compound  symmetry  case  functional  density of states N(E) averaged over approximately E<sub>F</sub> ± 0.4 eV [states/eV per atom]
In<sub>6</sub>AsSb<sub>5</sub>  Amm2  neutral antimony vacancy defect (next to 6 In and 2 Sb), supercell size: 24 atoms  PBEsol  0.408
W5MoIr5Cu  Pm  -  r2SCAN+SOC  0.571